Simulation summary

1. clean Pd(111), Hf atom (bonded to 4 Cl, and to 3 Pd of the surface) of intact adsorbed HfCl4, surface coverage 0.95 nm⁻²: r2SCAN+rVV10 length of the shortest hafnium–chlorine bond 2.35 Å, longest Hf–Cl bond length 2.47 Å, adsorbate–substrate bond distance d(Hf–Pd) 2.78 Å, height relative to the topmost heavy atom of the surface before adsorption 2.3 Å